{"compound": "regular near-interface Zr-O bond for (100)-oriented orthorhombic Hf0.5Zr0.5O2 on amorphous SiO2", "system": "0.6 Å into the orthorhombic Hf0.5Zr0.5O2 from interface 1, total charge 0, reaction: Zr-O + H2O → Zr-OH + H-O", "method": "HISS", "remark": "one path at one site in one model; a route with other bond changes is lower; not checked against measurements", "apparent reaction barrier measured from the isolated neutral site and gaseous H2O [eV]": 0.34}
{"compound": "an O vacancy near the interface of SiO2 on Si0.5Ge0.5(001) strained to Si", "system": "0.9 Å into the Si0.5Ge0.5 from interface 1, total charge 0, reaction: Si-Si + H2O → Si-OH + H-Si", "method": "DFT (r2SCAN)", "remark": "one path at one site in one model; the bonds that change differ from those named; not checked against measurements", "apparent reaction barrier measured from the isolated neutral site and gaseous H2O [eV]": 0.22, "final-state energy relative to the isolated neutral site and gas-phase H2O [eV]": -1.30}